Simulation summary

LaAg2Zn3 [P6/mmm, hexagonal] was studied in r2SCAN meta-GGA, where its bulk modulus equals 85 GPa.
Within r2SCAN meta-GGA, MnHfN2 [I41/amd, tetragonal] is found to have a bulk modulus of 194 GPa.